Computed values

r²SCAN run on N6 Ta5 (No. 193), Ga-for-Ta substitution (GaTa), most favorable crystallographically distinct site finished: q_Bader(Ga) = 1.80 e, μ(Ga) = 0 Bohr magnetons, defect relaxation volume = -1.9 Å3, closest Ga-N contact = 2.09 Å
r²SCAN run on alpha-gallium nitride, F–Li complex (Fᵢ–Li_Ga), defect charge of -1 finished: ⟨q_Bader⟩ over 4 Ga atoms at 3.3 Å from the defect centre = 1.61 e, Bader charge of one N atom 3.4 Å from the defect center = -1.63 e, ⟨q_Bader⟩ over 2 Ga atoms at 3.4 Å from the defect centre = 1.60 e, Bader charge of one N atom 3.5 Å from the defect center = -1.61 e
r²SCAN run on divanadium nitride (No. 162), Ga-for-N substitution (Ga_N), most favorable crystallographically distinct site finished: q_Bader(Ga) = -1.15 e, μ(Ga) = 0 Bohr magnetons, defect relaxation volume = 15.4 Å3, closest Ga-V contact = 2.29 Å, closest Ga-N contact = 2.90 Å
r²SCAN run on hafnium nitride (No. 225), Ga-for-N substitution (GaN) finished: q_Bader(Ga) = -1.80 e, μ(Ga) = 0 Bohr magnetons, defect relaxation volume = 14.6 Å3, closest Ga-Hf contact = 2.41 Å
r2SCAN on r2SCAN+rVV10 geometries run on bare (001) surface of monoclinic HfO₂, Ga atom (bonded to 3 C, and to O of the surface) of intact adsorbed GaEt3, at a coverage of 0.95/nm² (remark: the surface is metastable, as it has a lower form) finished: ground-state q_Bader(Ga) = 1.33 e, QTAIM charge of Ga in the presence of the core hole, including the hole's charge = 1.60 e, core-hole-induced increase in the adsorbate's Bader electron count (overestimates CT) = 0.21
r²SCAN run on gallium interstitial in amorphous WSi₂, initially placed in the largest voids and relaxed, averaged over sites (remark: a learned potential made the glass) finished: QB(Ga) at the TS of the lowest-Ea hop = 0.20 e, volume assigned to gallium by Bader partitioning at the transition state of the lowest-activation-energy hop = 13.8 Å3, local magnetic moment of Ga at the transition state of the lowest-barrier jump = 0 Bohr magnetons, minimum Ga–neighbour separation at the saddle point of the most facile hop = 2.43 Å
r2SCAN on r2SCAN+rVV10 geometries run on pristine surface of amorphous InGaZnO₄, surface Ga atom (bonded to 3 O, and to N of the adsorbate; 1.1 Å below the adsorbate-free surface's top heavy atom) beside the adsorbed product of the step Hf(NMe2)3* → Hf(NMe2)2* + NMe2* (earlier: Hf(NMe2)4 dissociates at its bond to NMe2), at a coverage of 0.86/nm² (remark: one small patch, and a learned potential made the glass; the product may have lower forms) finished: ground-state q_Bader(Ga) = 1.83 e, QTAIM charge of Ga in the presence of the core hole, including the hole's charge = 2.19 e
r²SCAN run on gallium interstitial in amorphous Zn₂SiO₄, +3 charge state, average over supercells (remark: a learned potential made the glass) finished: Bader charge on the gallium (Ga) atom at the migration transition state = 1.99 e, net spin moment at the transition state of migration = 0.0 Bohr magnetons, distance from Ga to its nearest atom at the transition state of migration = 1.78 Å, glass strain energy at the top of the migration barrier = 6.89 eV
r²SCAN run on rhodium aluminide (No. 221), vacancy-mediated migration of Ga, substituting for Rh, as a complex with a vacant Rh site finished: Q_Bader(Ga), lowest-energy state = -1.10 e, magnetic moment of Ga in the lowest-energy state = 0 Bohr magnetons, relaxation volume in the lowest-energy state = 0.4 Å3, shortest Ga–Al interatomic distance in the most stable configuration = 2.61 Å, shortest Ga–Rh interatomic distance in the most stable configuration = 2.88 Å
r2SCAN on r2SCAN+rVV10 geometries run on bare β-Ga2O3(010), surface Ga atom (bonded to 3 O, and to O of the adsorbate; 0.1 Å below the adsorbate-free surface's top heavy atom; Ga-O 1.81 to 1.87 Å, Ga-adsorbate O 1.89 Å) beside reacted HCOOH (split into CHO2 (on Ga) and H (on O)), coverage 0.73 per nm² (remark: the surface is metastable, as it has a lower form; other products may be lower) finished: ground-state q_Bader(Ga) = 1.93 e, QTAIM charge of Ga in the presence of the core hole, including the hole's charge = 2.33 e
r²SCAN run on molybdenum phosphide (No. 187), vacancy-mediated migration of Ga, substituting for P, as a complex with a vacant P site finished: Bader charge on Ga at the saddle point = -0.15 e, magnetic moment of Ga at the transition state = 0 Bohr magnetons, defect relaxation volume in the saddle-point configuration = -0.2 Å3, d_min(Ga-Mo) at the TS = 2.53 Å, d_min(Ga-P) at the TS = 3.09 Å
r²SCAN run on zirconium nitride (No. 225), Ga-for-N substitution (GaN) finished: q_Bader(Ga) = -1.66 e, μ(Ga) = 0 Bohr magnetons, defect relaxation volume = 14.8 Å3, closest Ga-Zr contact = 2.45 Å
r²SCAN run on NiSi2 (Fm-3m), Ga migration by the interstitial mechanism finished: Bader charge on Ga at the saddle point = 0.08 e, magnetic moment of Ga at the transition state = 0 Bohr magnetons, defect relaxation volume in the saddle-point configuration = 21.6 Å3, d_min(Ga-Si) at the TS = 2.28 Å, d_min(Ga-Ni) at the TS = 2.36 Å